Crystal & Symmetry & Theory & Magnetization M [μB per atom] \\
\hline
LiAgPdF5 & C2/c & DFT-r2SCAN & 0.00 \\